DFT results

Formula	Symmetry	System	Theory	Remark	Result
CsCuF3 (100) surface	#127	6.4 Å thick film	HSE	doubtful: this k-mesh is coarse for a metal	VBM depth below vacuum 7.8 eV
ordered GaSe0.5S0.5	#6	2D slab, 1L	HSE12s	-	VBM depth below vacuum 6.6 eV
Y3Rh2AuIn3	#157	neutral indium-on-rhodium antisite, 27-site supercell, all Δμ = 0 relative to the elemental phases	rVV10	doubtful: it includes the strain energy of another functional's geometry	energy of formation 1.1 eV
TaMoN	#129	silver at the molybdenum position, with 25% silver	vdW-DF3-opt2	-	density of electronic states g(E) within roughly 0.4 eV on either side of the Fermi level 0.435 states/eV per atom